Computed values

PET-OMat-S (machine-learned potential) run on cubic Kr (krypton) (space group #225) (remark: doubtful: it includes the strain energy of another functional's geometry) finished: energy with respect to the hexagonal close-packed structure = 1.07 meV atom⁻¹